Simulation summary

- In–P bond oxidation in InCl2(H2O)-PH2 (InP cluster model) by aqueous Br2, multistep oxidation in 1 M etchant with 3 extra explicit solvent waters: ωB97M-V/SMD//B3LYP-D4 (remark: this method missed its lab check; no saddle was found, so a constrained structure stands in for it; includes the metal's uptake of water; the metal may hold too few waters) electronic energy of the first transition state relative to the separated reactants (P-Br forms and Br-Br breaks) -49.1 kJ/mol
- B–O bond breaking by H2PO4⁻(aq) in the BF2-OSi(OH)3 cluster model of borosilicate glass, associative pathway, 3 additional explicit waters, etchant concentration 1 mol/L: ωB97M-V/SMD//B3LYP-D4 (remark: this method missed its lab check; no saddle was found, so a constrained structure stands in for it) electronic energy of the first transition state relative to the separated reactants (B-O forms) -53.9 kJ/mol, electronic energy of the second transition state relative to the separated reactants (B-O breaks and 2 H transfers) -53.1 kJ/mol
- acid hydrolysis of the Si–C bond in the low-k organosilicate cluster model Si(OH)3-CH3 by aqueous H3O⁺, no further explicit solvent waters, etchant at 1 M, direct pathway, no adduct: ωB97M-V/SMD//B3LYP-D4 (remark: this method missed its lab check; with so few waters the separated reactants lie too high, so the etchant seems too reactive) electronic energy of the first transition state relative to the separated reactants (H transfer) 98.9 kJ/mol, electronic energy of the intermediate relative to the separated reactants (with the bond whole) 74.8 kJ/mol, electronic energy of the second transition state relative to the separated reactants (Si-O forms and Si-C breaks) 86.8 kJ/mol, electronic energy of the product complex relative to the separated reactants -70.3 kJ/mol
- the aqueous cleavage of the Si-C bond of SiF3-CH2F (a cluster model of a low-k film, as made or after a plasma) by HF2⁻, 3 further explicit waters, etchant at 1 mol/L, associative path: ωB97M-V/SMD//B3LYP-D4 (remark: this method missed its lab check; no saddle was found, so a constrained structure stands in for it) electronic energy of the first transition state relative to the separated reactants (Si-F forms and H transfer) -23.4 kJ/mol
- aqueous oxidation of the Si-Si bond of SiF3-SiH2CH3 (a cluster model of carbon-doped silicon) by HO2⁻, multistep oxidation in 1 M etchant with 3 extra explicit solvent waters: ωB97M-V/SMD//B3LYP-D4 (remark: this method missed its lab check; no saddle was found, so a constrained structure stands in for it) electronic energy of the first transition state relative to the separated reactants (Si-O forms) -26.4 kJ/mol
- aqueous-phase Si–C scission by NH2O⁻ in the SiF3-CH2SiH3 cluster model of SiC or SiCO, associative pathway, 3 additional explicit waters, etchant concentration 1 mol/L: ωB97M-V/SMD//B3LYP-D4 (remark: this method missed its lab check; no saddle was found, so a constrained structure stands in for it) electronic energy of the first transition state relative to the separated reactants (Si-O forms and 2 H transfers) -4.9 kJ/mol
- scission of the In-O bond of In(OH)2(H2O)-OSn(OH)3 by HF in aqueous medium, with In(OH)2(H2O)-OSn(OH)3 a cluster model of an oxide of In, Ga, Zn or Sn such as IGZO or ITO, 3 additional explicit H₂O, etchant at 1 mol L⁻¹, path starting with binding of the new group at the metal center: ωB97M-V/SMD//B3LYP-D4 (remark: this method missed its lab check; includes the metal's uptake of water; the metal may hold too few waters; forms with a further bridge, which can be much lower, were left out) electronic energy of the first transition state relative to the separated reactants (In-F forms and 2 H transfers) -141.3 kJ/mol